DFT results

Calculations on a V_{B}⁰ center in a sheet of boron antimonide (supercell of 32 atoms) with GGA-PBE (remark: doubtful: the moment doesn't fit the electron count, so bands are partly filled on this k-mesh) yield a theoretical widest gap near the Fermi level of 0.490 eV and a theoretical gap between filled and empty levels of 0.000 eV.
With r²SCAN, we obtain for SnAu2Ag4In5 [Cm] a volume of 21.4 Å³/atom.